Simulation summary

Crystal	Symmetry	Theory	Result
tellurium chloropentafluoride(1̄22) surface	P1	r2SCAN+rVV10	surface energy σ 0.10 J m-2
CuLaS₂	P2₁/c	r2SCAN meta-GGA	magnetic moment 0.00 μB/atom